W2MoN3 (space group P3m1)
functional: GGA-PBE
mean density of states in a window of roughly ±0.4 eV centred on EF: 0.683 states/eV per atom